r2SCAN gives an O vacancy near the interface of amorphous SiO2 on amorphous InGaZnO4 (model 2) (0.5 Å into the amorphous InGaZnO4 from interface 2) (remark: one site in one model; one charge is only metastable; the glass itself may hold the carrier; the defect moves or rebonds away from this site; a lower structure may be missing; the same calculation in HSE06 missed its lab check) a thermodynamic charge-state transition energy (+2/0) measured from the valence band top of amorphous InGaZnO4 of 2.31 eV.